DFT results

DFT (r2SCAN) run on C at the Σ5 (310)[001] symmetric tilt grain boundary in fcc Cu, 1.24 solute atoms per nm² (remark: this method missed its lab check) finished: ΔE_seg of the lowest-energy segregation site vs. the most stable bulk Cu site (negative = favourable) = -0.96 eV